formula, space group, system, theory, remark, result, lab value
CrO₆W, "P4mm, #99", -, PET-OMat-S (machine-learned potential), doubtful: it relaxed to a cell whose proportions differ from the given one's by over 8%; without LO-TO splitting, highest zone-center phonon 982 cm⁻¹, -
Cu₂Pt, "P3̄m1, #164", "+1.5% (0001) biaxial strain, out-of-plane dimension fixed", revPBE, -, "density of states within about 0.2 eV of the Fermi level 0.400 states/eV per atom; mean Fermi velocity 7.673 10⁵ m/s; energy relative to the unstrained cell 7.062 meV/atom; mean in-plane stress, positive in tension 5.299 GPa", -
BrGa₂P, "R3m, #160", -, PBE+D3(BJ), -, hole mass (harmonic mean over directions) 0.571 m_e; shear modulus (Hill average) 13.44 GPa; Young's modulus (Hill average) 34.48 GPa; elastic constant C11 76.88 GPa; elastic constant C12 24.29 GPa, -
HgSeTeZn, "P3m1, #156", -, PBE, -, volume 30.4 Å³ per atom, -
CoPd, "R3̄m, #166", -, PBE, -, magnetic moment 1.08 μB per atom, "CoPd (Fm-3m): saturation moment per atom = 1.16 μB (extrapolated to 0 K and infinite field, magnetic induction)"
GeO₆Si₂, "C2, #5", +2% (001) biaxial strain, rigid-ion Morse (force field), -, "energy relative to the unstrained cell 2.453 meV/atom; mean in-plane stress, positive in tension 1.382 GPa", -
ZrNb2Si3O12, P1, -, PBEsol, doubtful, electron effective mass 4.46 electron masses, -
Sn3N4, I-43d, -, r²SCAN+D3(BJ), doubtful: it includes the strain energy of another functional's geometry, energy relative to the P31c structure -2.23 meV/atom, -
PtSSe₃Ti, "P3m1, #156", -, PBEsol+D3(BJ)-ATM, -, volume 19.1 Å³ per atom, -
NTi₂, "I4₁/amd, #141", same cell size and shape as Mo₂N, PBEsol, -, mean distance to the nearest neighbour 1.947 Å; mean distance from the Ti site to its 3 nearest neighbours 2.055 Å, -
Co₂InSb, "C2/m, #12", -3% (100) biaxial strain, PBEsol, -, longest distance from Sb to its first shell of neighbours 2.622 Å; strain normal to the (100) plane 2.913 %, -
Ta5NbN6, Cm, +1% biaxial strain in the (010) plane, r2SCAN, -, longest distance from Ta to its first shell of neighbours 2.181 Å; strain normal to the (010) plane -0.448 %, -